Computed values

When rhombohedral EuYbPCl in R3m is calculated with r²SCAN, the theoretical density is 6.45 g/cm³, the energy above the convex hull of competing phases is 13 meV/atom, the atomisation energy per atom is 4.14 eV atom⁻¹ and the DOS(EF) is 0.58 per eV per atom.
We ran r²SCAN on trigonal MgBeZnAs2 in P3m1 and found that its ΔEf is -0.39 eV atom⁻¹.
When tetragonal Ac2ZrO4I2 in I4/mmm is calculated with HSE, the computed E_gap is 3.78 eV.
We ran HSE on rhombohedral ordered Ba0.5Sr0.5HgO2 in R-3m and found that its ΔEf is -1.68 eV atom⁻¹.
When trigonal Ba8LaFe in P-3m1 is calculated with GGA-PBEsol, the theoretical density is 4.41 g/cm³ and the DOS(EF) is 1.50 per eV per atom.
When tetragonal LiAgNiF6 in P42nm is calculated with r2SCANh, the computed minimum vertical gap between the valence and conduction bands is 1.65 eV and the theoretical density is 4.64 g/cm³.
When hexagonal vanadium disilicide is calculated with r²SCAN, the net magnetic moment μ is 0.06 μ_B/atom.
We ran HSE on orthorhombic CsH (caesium hydride) in Ibam and found that its computed minimum vertical gap between the valence and conduction bands is 3.52 eV. When CsH (Fm-3m) is measured, the band gap is 4.4 eV (at zero pressure).